## BaLu2O4 (Cmcm)
r²SCAN results
total magnetic moment per atom: 0.00 μB per atom

## Ta3C2 (R-3m)
r²SCAN results
total magnetic moment per atom: 0.00 μB per atom